Calculated properties

Crystal & Symmetry & Functional & Remark & Calculated electronic band gap [eV] \\
\hline
intermetallic TmAg₃Zn₂ & C222₁ & r2SCAN meta-GGA & 4f levels left out & 0.00 \\